Within r2SCAN meta-GGA, an unsaturated bond on a C atom bonded to three Si atoms, close to the interface of Al₂O₃ on 4H-SiC(0001) (0.9 Å into the 4H-SiC from interface 2, the C face, (000-1), of 4H-SiC against Al2O3, total charge +1, reaction: among the atoms of C-H + H on an anion, a step that breaks C-H, C-Al, O-Al and O-H and forms C-H, C-H, O-Al, Al-O, O-Al, Al-H and Al-O) (remark: one path at one site in one model; not checked against measurements) is found to have an E_initial (ref. neutral dangling bond + H₂(g) + h⁺ at the 4H-SiC VBM) of -2.92 eV and a final-state energy (relative to the neutral dangling bond alone, H₂ gas and a hole at the valence edge of 4H-SiC) of -2.04 eV.